CoGaMn (I4mm); WC; net magnetic moment μ: 1.40 Bohr magnetons per atom